Calculations on BaAl2O4 (P6322) (+5.4% shear strain between [1-100] and [0001]) with PET-OMAD-S (machine-learned potential) yield an E(ε) − E(0) of 3.005 meV atom⁻¹ and a tangential stress of 1.406 GPa.
With MACE-MPA-0 (machine-learned potential), we obtain for SrErAu₂Ga₂ (P3̄m1, No. 164) a formation enthalpy of -0.75 eV atom⁻¹.
Calculations on Mg₃NbSbO₈ (R3m, No. 160) with r²SCAN+D3(BJ) yield a volume per atom of 11.8 Å3/atom.
Calculations on HgNi (Pm3̄m, No. 221) ((001) in-plane biaxial strain of -1.5%) with vdW-DF2 yield a density of states within about 0.2 eV of the Fermi energy of 0.719 states/eV per atom, a Fermi velocity averaged over the Fermi surface of 4.775 10⁵ m/s, an E(ε) − E(0) of 0.541 meV atom⁻¹ and an average in-plane stress (σxx + σyy)/2 (tensile > 0) of -0.263 GPa.
Calculations on CoZn₅ (R32, No. 155) with HISS yield a computed band-gap energy of 0.00 eV.
With SCAN, we obtain for Hf3TiN4 (P4/mmm) a formation enthalpy of -1.96 eV atom⁻¹.
Calculations on CaCdZnS₃ (Cm, No. 8) with PET-OMAD-S (machine-learned potential) (remark: without LO-TO splitting) yield a highest optical phonon frequency at Γ of 309 cm-1.
Calculations on GeSi₂ (I4̄m2, No. 119) (+1.2% [001] uniaxial strain) with PBE0 yield a computed band-gap energy of 1.71 eV.